Computed values

Mn2Co3Au3 (P-4m2) by LDA (VWN) → net magnetic moment 1.46 μB per atom
TiMoSi2 (Pmn21), [001], [100] shear strain component = +1.5% by PET-MAD-S 1.6 (machine-learned potential) (remark: doubtful: it relaxed to a cell whose proportions differ from the given one's by over 8%) → energy relative to the unstrained cell 1.077 meV/atom, shear stress 1.615 GPa